{"compound": "Zr4S5Te3", "space_group": "Pm, monoclinic", "method": "r²SCAN+D3(BJ)", "computed band gap E_g [eV]": 0.00}